First-principles data

- HfNb3Mo2N6 (space group P3m1): PBEsol formation energy -1.04 eV per atom
- MgZn4SSe4 (space group I-4m2): r²SCAN+rVV10 formation energy -0.98 eV per atom
- CoPt2NiSi2 (space group R3m, no. 160), +1.5% (0001) biaxial strain: r2SCAN strain normal to the (0001) plane -2.236 %
- YZnPO (space group R-3m, no. 166), shear strain of +4.5% between the [1-100] and [11-20] directions: HISS computed band gap 1.99 eV
- AlAsSiSe (space group P3m1), +2% uniaxial strain along [11-20], other dimensions held: PET-MAD-S 1.6+D3(BJ) (machine-learned potential) (remark: without LO-TO splitting) highest zone-center phonon frequency 486 cm⁻¹
- Fe3PbSn2 (space group P6/mmm, no. 191): HSE06 (remark: not the ground state; doubtful) bulk modulus 73 GPa
- AlSb, uniaxial strain ε = -1% along [110]: PBEsol+D3(BJ) computed band gap 1.06 eV [experimental value: unstrained AlSb (zincblende, F-43m): band gap = 1.6 eV (0 K)]
- Mg2Pb3S3Se2 (space group R-3m, no. 166), +2% (10-10) biaxial strain: r2SCAN lowest optical phonon at the zone centre (negative if imaginary) 28.58 cm⁻¹
- PdAuIn2 (space group P4/mmm, no. 123), pressurized to 5 GPa: HSE06 computed band gap 0.00 eV
- PbInN (space group P4/nmm, no. 129): r²SCAN+rVV10 formation energy 0.41 eV per atom
- Na2BaSrAs2 (space group P-4m2, no. 115): HSE06 volume 33.0 Å³ per atom
- Sr2Zn4AlGaGe2 (space group Amm2, no. 38): vdW-DF3-opt2 density of states within about 0.4 eV of the Fermi level 0.244 states/eV per atom, energy of mixing from SrZn2GaGe and SrZn2AlGe in the I4mm structure 1.600 meV/atom
- TiAu2Cu (space group P4mm, no. 99): HSE06 (remark: doubtful: it includes the strain energy of another functional's geometry) formation energy -0.19 eV per atom
- Ta2Sn2S7Se (space group P3m1, no. 156), uniaxial strain ε = +0.75% along [11-20]: r²SCAN+SOC density of states within about 0.4 eV of the Fermi level 0.308 states/eV per atom
- RhPt3 (space group P4/mmm, no. 123): r2SCAN (remark: doubtful) mean Fermi velocity 3.217 10⁵ m/s
- LiCd2InS4 (space group I-42m, no. 121): r2SCAN hole mass (harmonic mean over directions) 0.502 m_e